Computed values

- ThFe2GeC (#99): PBEsol+DMFT at 600 K with a fixed double counting, paramagnetic paramagnet's gap by DMFT 0.0 eV, mass enhancement by DMFT 1.70, electronic heat capacity coefficient γ by DMFT, per formula unit 13.6 mJ/(mol K²), largest instantaneous local moment along one axis by DMFT 1.98 μB, paramagnet's largest lasting local moment along one axis by DMFT 0.70 μB
- Li2RuNbO6 (R3): r2SCAN bulk modulus 136 GPa